Computed values

Crystal & System & Theory & Remark & Isotope shift of the harmonic wavenumber (⁶Li in place of ⁷Li at the defect's Li) [cm-1] & Isotope shift of the harmonic wavenumber (¹⁵N in place of ¹⁴N at an N 2.05 Å from the defect's Li) [cm-1] \\
\hline
wurtzite gallium(III) nitride & Fe_Ga–Li_Ga complex, charge -2, Cs symmetry, local vibrational mode: the 6th highest of 9, mainly a stretch of N-Li, in a phonon gap & r2SCAN meta-GGA & its lab check passed, but had no case like this & 26.0 & -6.8 \\